{"formula": "Zr3Pd2Al", "sg": "P4/mmm", "xc": "GGA-PBEsol", "bulk modulus B_0 [GPa]": 133}
{"formula": "CHfTeZr", "sg": "P-3m1, trigonal", "xc": "r²SCAN", "a-axis length [Å]": 3.541, "lattice parameter c [Å]": 13.18, "density ρ [g/cm3]": 9.495, "average nearest-neighbor distance [Å]": 2.497, "separation of the closest pair of atoms [Å]": 2.344}
{"formula": "Ni2Te3Ti", "sg": "P21/m, monoclinic", "xc": "BEEF-vdW", "electronic density of states near the Fermi level (within about 0.4 eV) [states/eV per atom]": 0.864}
{"formula": "trigonal Cl6InNa3", "case": "(0001) facet, 6.2 Å film", "xc": "DFT-LDA", "calculated direct gap E_g,dir [eV]": 3.829}
{"formula": "ordered V2In0.5Al0.5C", "sg": "P-6m2, hexagonal", "xc": "HSE", "remark": "doubtful: it includes the strain energy of another functional's geometry", "heat of formation [eV per atom]": -0.54}
{"formula": "GeSi5Ta3", "sg": "C2, monoclinic", "case": "(001) facet, 19.8 Å film", "xc": "r²SCAN", "remark": "doubtful: the cell may not be fully relaxed", "vacuum work function [eV]": 4.29}
{"formula": "Au2S3SeSnSr", "sg": "P1, triclinic", "xc": "GGA-PBEsol", "density ρ [g/cm3]": 6.363, "average nearest-neighbor distance [Å]": 2.441, "a-axis length [Å]": 6.272, "b [Å]": 6.349, "lattice parameter c [Å]": 6.534, "average distance between Se and its 2 nearest neighbours [Å]": 2.505}
{"formula": "S4Se4TaW3", "sg": "Pm, monoclinic", "case": "Bi substituting for W (Bi_W) (site 3 of 3), 1 in 6", "xc": "HSE06+D3(BJ)", "remark": "doubtful: it includes the strain energy of another functional's geometry", "substitution energy [eV]": 5.74}
{"formula": "CoMgO6Y2", "sg": "R-3, rhombohedral", "xc": "HSE", "largest single-site spin moment (m_max) [Bohr magnetons]": 0.996}
{"formula": "AlCaGaIr", "sg": "R3m, rhombohedral", "case": "(11-20) facet, 8.5 Å film", "xc": "vdW-DF-cx", "vacuum work function [eV]": 3.70}
{"formula": "scheelite-type strontium molybdate(VI)", "sg": "I41/a, tetragonal", "case": "Cd substituting for Mo (Cd_Mo), 1 in 4", "xc": "GGA-PBEsol", "remark": "doubtful: it relaxed to a cell whose proportions differ from the given one's by over 8%", "total spin moment m_s of the cell [Bohr magnetons]": 3.999, "largest single-site spin moment (m_max) [Bohr magnetons]": 0.615}
{"formula": "Sb2SiY4", "sg": "I-42d, tetragonal", "case": "Pb substituting for Sb (Pb_Sb), 1 in 8", "xc": "HSE", "electronic density of states near the Fermi level (within about 0.4 eV) [states/eV per atom]": 0.681}
{"formula": "CuAgSn2Zn2Mn2Se8", "sg": "C2", "xc": "r²SCAN", "remark": "doubtful: it includes the strain energy of another functional's geometry", "heat of formation [eV per atom]": -0.54}
{"formula": "ordered In0.6Ga0.4P0.6Sb0.4", "sg": "Cm, monoclinic", "case": "(010) facet, 8.4 Å film", "xc": "PET-OMat-S (machine-learned potential)", "surface energy [J/m²]": 0.43}
{"formula": "BaCu2Ge2Y", "sg": "P-3m1, trigonal", "xc": "mBEEF", "electronic density of states near the Fermi level (within about 0.4 eV) [states/eV per atom]": 0.414}
{"formula": "Cs2Sr4BiSbO10", "sg": "C2/m", "xc": "r²SCAN", "median of the optical transition energies [eV]": 8.937, "ΔH_mix relative to CsSr2BiO5 (Immm) and CsSr2SbO5 (Immm) [meV per atom]": 0.287}
{"formula": "CaIr3RhSr", "sg": "R3m, rhombohedral", "xc": "DFT-LDA", "electronic density of states near the Fermi level (within about 0.4 eV) [states/eV per atom]": 1.057}
{"formula": "Ba2MgPd4Sb3", "sg": "P-4m2, tetragonal", "case": "neutral interstitial B (B_i), 30-atom cell, from the pure elements", "xc": "HSE", "remark": "doubtful: it includes the strain energy of another functional's geometry", "formation energy [eV]": 2.44}
{"formula": "CuSiTb", "sg": "P63/mmc, hexagonal", "case": "neutral Si antisite on the Cu site (Si_Cu), 24-atom cell", "xc": "GGA-PBEsol", "electronic density of states near the Fermi level (within about 0.4 eV) [states/eV per atom]": 2.421, "spin polarisation of the electronic states near the Fermi level [%]": -79.55, "total spin moment m_s of the cell [Bohr magnetons]": 48.51, "largest single-site spin moment (m_max) [Bohr magnetons]": 5.950}
{"formula": "Fe5PtPdNi3", "sg": "P4mm", "case": "(110) surface, 5.5 Å film", "xc": "GGA-PBEsol", "remark": "doubtful", "spin polarisation of the electronic states near the Fermi level [%]": -66.38}
{"formula": "Fe2MnPt8", "sg": "C2/m, monoclinic", "case": "(001) facet, 11.8 Å film", "xc": "GGA-PBEsol", "electronic density of states near the Fermi level (within about 0.2 eV) [states/eV per atom]": 0.878, "spin polarisation of the electronic states near the Fermi level [%]": -5.46, "largest single-site spin moment (m_max) [Bohr magnetons]": 3.649}
{"formula": "Bi2Ge2STe4", "sg": "R3m, rhombohedral", "case": "neutral Bi antisite on the Ge site (Bi_Ge) (next to 3 S), 36-atom cell, from the pure elements", "xc": "r2SCAN+rVV10", "formation energy [eV]": -0.27}
{"formula": "Al3CeNiSi", "sg": "Cm, monoclinic", "xc": "r²SCAN", "calculated band-gap energy [eV]": 0.00}
{"formula": "Al2Au3Sr3", "sg": "P21/m, monoclinic", "xc": "MS-PBEl", "electronic density of states near the Fermi level (within about 0.4 eV) [states/eV per atom]": 0.576}
{"formula": "N5Zr4", "sg": "C2/m, monoclinic", "xc": "r²SCAN", "electronic density of states near the Fermi level (within about 0.2 eV) [states/eV per atom]": 0.214}
{"formula": "NaPdTl2F6", "sg": "I4/mmm", "case": "neutral F interstitial, 30-atom cell", "xc": "r²SCAN", "electronic density of states near the Fermi level (within about 0.4 eV) [states/eV per atom]": 0.274}
{"formula": "CrV5W2", "sg": "I4/mmm, tetragonal", "case": "(100) facet, 4.2 Å film", "xc": "HISS", "vacuum work function [eV]": 4.85}
{"formula": "Mo3Ta4", "sg": "P6/mmm, hexagonal", "xc": "GGA-PBEsol", "cell volume per atom [Å3/atom]": 17.1}
{"formula": "AsP2Sb3Sc6", "sg": "C2/m, monoclinic", "xc": "MACE-MPA-0 (machine-learned potential)", "cell volume per atom [Å3/atom]": 22.2}
{"formula": "CoNi3Rh12", "sg": "P4/mmm, tetragonal", "case": "Ir substituting for Rh (Ir_Rh) (site 1 of 5), 8.33% Ir", "xc": "GGA-PBEsol", "remark": "doubtful", "total spin moment m_s of the cell [Bohr magnetons]": 7.555}
{"formula": "GePb3Te12", "sg": "I4/mmm, tetragonal", "xc": "SG4", "heat of formation [eV per atom]": -0.10}
{"formula": "CaMg2S3", "sg": "P-3m1, trigonal", "case": "neutral missing Ca atom (v_Ca), 24-atom cell", "xc": "PBEsol+U", "remark": "doubtful: the moment doesn't fit the electron count, so bands are partly filled on this k-mesh", "total spin moment m_s of the cell [Bohr magnetons]": 1.49, "largest single-site spin moment (m_max) [Bohr magnetons]": 0.112}